DFT results

When MoTiCN (#99) is calculated with SOGGA, the formation energy per atom is -0.82 eV per atom.
We ran r²SCAN+rVV10 on germanium(II) telluride (#63) and found that its lowest optical phonon frequency at Γ (imaginary shown as negative) is 16.58 1/cm.
When Ba3CaSn2Bi2 (Fmmm) is calculated with r²SCAN+SOC, the average DOS within approximately ±0.4 eV of the Fermi level is 0.493 states/eV per atom.
When NiAsSe (#31) is calculated with SevenNet-0 (machine-learned potential), the Θ_D (elastic) is 223.2 K.
When LaSc2O4I (P4/mmm) is calculated with r²SCAN, the volume is 17.2 Å³ per atom.
We ran PBEsol on ZnMg4O5 (#166) ((0001) biaxial strain, ε = +0.8%) and found that its volume is 9.5 Å³ per atom.
We ran PBEsol on monoclinic gallia ((001) biaxial strain, ε = -3%) and found that its calculated energy band gap is 2.45 eV. Experimentally, unstrained Ga2O3 (β, C2/m) has a band gap of 4.6 eV.
When Zr2N2O (#139) is calculated with PBEsol, the formation energy per atom is -2.23 eV per atom.